RPBE//rev-vdW-DF2 run on scission of a ring bond in cyclo[CCCHCHCH]*, yielding CCHCHCHC*, on Ru(101̄1) (remark: not checked against measurements) finished: surface reaction energy ΔE, each adsorbate in its own cell = -0.99 eV
r2SCAN+rVV10 run on unsupported (010) nanosheet comprising 6 cationic layers of m-HfO₂ (P21/c), after replacement of 2 O with 2 NH per 26 Å² on each of the two surfaces (remark: not checked against measurements) finished: mean bond length in cation plane 1 from each surface, averaged over both sides = 2.108 Å, mean bond length in cation plane 2 from each surface, averaged over both sides = 2.143 Å, mean bond length in cation plane 3 from each surface, averaged over both sides = 2.122 Å
HSE06-D3(BJ)//r2SCAN+rVV10 run on otherwise hydrogen-covered silicon (001)-(2×1) surface, reaction BH3(g) → BH2* + H* (dissociative adsorption) at neighbouring atoms of two dimers in one row (bare Si and bare Si), surface supercell of 2.36 nm² (remark: not checked against measurements) finished: reaction energy relative to the separated reactants = -2.40 eV
harmonic transition-state theory on rev-vdW-DF2 run on the reaction Cu(P(CH3)3)(acac)* → Cu(P(CH3)3)* + acac* on Cu(111), acac: acetylacetonate (remark: this method missed its lab check on barriers) finished: log10 k_fwd (s⁻¹) at 200 °C = 9.1, log10 k_fwd (s⁻¹) at 300 °C = 9.7, log10 k_fwd (s⁻¹) at 400 °C = 10.2, log10 of the reverse rate constant in s⁻¹ at 300 °C, per site at unit coverages = 12.2, log10 of the reactive sticking coefficient at 300 °C = 0.0
ωB97M-V//ωB97X-D3(BJ) run on gaseous WMe5⁺, singlet, cation of: pentamethyltungsten finished: singlet-to-triplet electronic energy change = 0.45 eV
CCSD(T)//ωB97X-D3(BJ) run on gas-phase dissociative ionization e⁻ + SnH2(py) → SnH2⁺ (as loosely held pieces) + pyridine + 2 e⁻, py: pyridine (remark: not checked against measurements) finished: E_th (thermochemical, 0 K) = 8.70 eV
PBEsol run on boron-doped wurtzite GaN (20.8% of cation sites), no applied stress, one SQS realization with cell contents Ga₃₈B₁₀N₄₈, uniformly poled (one domain) (remark: the same calculation in r2SCAN+rVV10 missed its lab check; functionals disagree widely) finished: d33 = 0.0 pm/V, d33,f (clamped film, along c) = -0.44 pm/V
PBE0-D3(BJ) on r2SCAN+rVV10 geometries run on HfSiO₄ in the amorphous state, one H2 molecule, lowest-energy solute site in one amorphous cell, centred 2.73 Å from the nearest atom of the solute-free host, minimum solute–host separation r(H–O) = 2.54 Å (remark: not checked against measurements; a learned potential made the glass) finished: solution energy E_sol (gas-phase reference, negative = bound) = -0.22 eV
DD-RSH-CAM run on cubic Y2O3 [Ia-3], Al on Y's site, on the 8a site with 6 O neighbours at a mean 2.28 Å (remark: the carriers may be the host's own; a charge may not be stable; the host's gap may be too wide) finished: (+3/+4) transition level above the valence band = 1.28 eV, (+3/+4) transition level below the conduction band = 5.80 eV, (+2/+3) triple donor level above the valence band = 1.59 eV, (+2/+3) triple donor level below the conduction band = 5.49 eV, (0/+2) transition level above the valence band = 2.17 eV, (0/+2) transition level below the conduction band = 4.91 eV
r2SCAN run on C at the Cu(111)/β-Si₃N₄(0001) coincidence interface, 1 solute per 0.50 nm², 9:1 surface unit cell match, twist angle 0°, Si₃N₄ strain -0.3% and -0.3% (remark: not checked against measurements; an idealized interface, with no sites tried inside the Si3N4; the conductor would break within itself first; the fracture surfaces are metastable) finished: free-surface segregation energy from an interstitial site in bulk Cu (negative if bound), solute on the Cu fracture surface = -0.64 eV
r2SCAN+rVV10 run on antipolar o-ZrO₂ (Pbca) with 3.12% Sr cation substitution compensated by 1.56% vacancies on the O sublattice, lattice-matched to the polar phase's (001) plane under +1% biaxial strain, own minimum-energy orientation, cation disorder from a single Zr₃₁SrO₆₃ SQS finished: cell volume per cation = 34.17 Å^3, in-plane film stress, averaged over the two in-plane directions (tensile > 0) = 2.4 GPa
harmonic transition-state theory on RPBE//rev-vdW-DF2 run on AlHCl* → AlH* + Cl* on the Al-terminated θ-CuAl₂(001) surface finished: log10 k_fwd (s⁻¹) at 200 °C = 6.7, log10 k_fwd (s⁻¹) at 300 °C = 7.7, log10 k_fwd (s⁻¹) at 400 °C = 8.4, log10 of the reverse rate constant in s⁻¹ at 300 °C, per site at unit coverages = 8.5
HSE06 run on V_O in a TiN(001)/a-ZrO₂/TiN(001) stack, 2.3 Å from the outermost atomic plane of the electrode at interface 2, coordinated by 1 Ti and 3 Zr, 8.6×10¹³ cm⁻² (remark: one site in one model; the defect moves or rebonds away from this site; another form of the defect shifts it differently; includes a wider rearrangement of the stack; the oxide holds a little charge at the Fermi level; only its sign was checked against measurements) finished: ΔΦ_B,n (> 0 when the effective work function increases) = -0.55 eV
LC-ωPBE-D3(BJ)/SMD//B3LYP-D4 with no outer waters run on the aqueous equilibrium [Mn(H2O)6]²⁺ + C4H4O6²⁻ ⇌ [Mn(C4H4O6)(H2O)3] + 3 H2O, ligand, in any protonation state: L-tartrate (remark: the same calculation in ωB97M-V/SMD missed its lab check; the method's mean absolute error on like measurements is 8.8 log units) finished: log10 K_assoc at T = 25 °C = 10.7
r2SCAN run on InGaZnO₄ quenched into the amorphous state at 3 K ps⁻¹, Zn atom (bonded to 4 O; 2.40 Å from the defect) at an O vacancy holding two H (charge +2; as one H on metal and a hydroxyl; the missing O was bonded to 3 Ga; nearest metals Ga at 1.6 Å, Ga at 2.1 Å, Ga at 2.7 Å, Ga at 2.9 Å and In at 3.4 Å) (remark: such values missed their lab check; a learned potential made the glass; includes a lasting rearrangement of the glass; the sign means little, as η is near 1) finished: C_Q(⁶⁷Zn) = -22.3 MHz, electric field gradient asymmetry parameter = 0.98
HSE06 run on O vacancy near the amorphous HfO₂/amorphous InGaZn₄O₇ interface, d = 2.9 Å from interface 2 into a-InGaZn₄O₇, first shell 1 Ga / 3 Zn (remark: one site in one model; one charge is only metastable; the glass itself may hold the carrier; a lower structure may be missing; this method missed its lab check; includes rebonding) finished: vertical transition level relative to the a-InGaZn₄O₇ valence band maximum, q = +1 → +2 = 1.78 eV, E_relax after vertical transition (+1 → +2) = 1.45 eV, ΔQ (+2/+1) = 10.0 amu^½ Å
transition-state theory on CCSD(T)//PBE0-D3(BJ) run on gas-phase reaction P(NEtMe)3 → P(NHMe)(NEtMe)2 + C2H4 (remark: not checked against measurements) finished: log10 k_uni (s⁻¹) in the high-pressure limit at 200 °C = -17.3, log10 k_uni (s⁻¹) in the high-pressure limit at 300 °C = -12.0, log10 k_uni (s⁻¹) in the high-pressure limit at 400 °C = -8.2
PBE0-D3(BJ)/SMD//B3LYP-D4 run on B–O bond cleavage in B(OH)₂-OSi(OH)₃ (a borosilicate glass cluster model) by H₃PO₄ in aqueous solution, 3 additional explicit H₂O, etchant at 1 mol L⁻¹, associative reaction path (remark: this method missed its lab check; the change with temperature is unreliable) finished: log10 of the Eyring rate constant per bond (s⁻¹) at 80 °C and 1 M etchant = 4.3, log10 of the Eyring rate constant per bond (s⁻¹) at 160 °C and 1 M etchant = 3.8
HSE06 run on hydrogen interstitial (H_i) in amorphous Ga₂O₃ (remark: a learned potential made the glass; not checked against measurements) finished: standard deviation among sites of the lowest single-hop oxygen-to-oxygen proton hopping barrier, charge state +1 = 0.20 eV, std. dev. over sites of the lowest single-hop barrier, H from metal to hydroxyl, charge -1 = 0.42 eV
DD-PBE0 + transition-state theory with r2SCAN prefactors run on H_O defect, a single H in place of O, in a-In₂O₃, site-averaged (remark: a learned potential made the glass; not checked against measurements; in r2SCAN it would probably ionise first at some sites) finished: log10 of the hop rate (s⁻¹) for the lowest-barrier jump of metal-bound H to form a hydroxyl, charge state +1, 100 °C = -2.4, log10 of the hop rate (s⁻¹) for the lowest-barrier jump of metal-bound H to form a hydroxyl, charge state +1, 250 °C = 2.0, log10 of the hop rate (s⁻¹) for the lowest-barrier jump of metal-bound H to form a hydroxyl, charge state +1, 400 °C = 4.5
RPBE//rev-vdW-DF2 run on ScCp2Cl adsorbed on Sc/Si-terminated ScSi(010) (axes c < a < b) (remark: the same calculation in rev-vdW-DF2 missed its lab check) finished: E_ad (negative = bound) = -0.65 eV, formation energy taking Sc(s), CH₄(g), HCl(g) and H₂(g) as the reference states = 8.50 eV
CCSD(T)//ωB97X-D3(BJ) run on gas-phase ion-pair formation e⁻ + AlMe2(NH3) → AlMe(NH3)⁺ + CH3⁻ + e⁻ (remark: not checked against measurements) finished: E_th (thermochemical, 0 K) = 8.56 eV
HSE06 run on interstitial Cl in amorphous Ga-Zn oxide (Ga:Zn = 5:1), at a site where it rests at charge -1 as a chloride ion, with Cl bonded to Ga at 2.34 Å, Ga at 2.42 Å, Fermi level at the conduction band minimum, against ½Cl2 (remark: a learned potential made the glass; not checked against measurements; one site in one model) finished: E_form, charge state -1 = -1.01 eV
ωB97M-V//PBE0-D3(BJ) run on gaseous Ru(EtCp)2 finished: ground-spin-state multiplicity = 1